DFT results

* VSn2S6 (P-3m1): PBE+D3(BJ) volume 20.6 Å³ per atom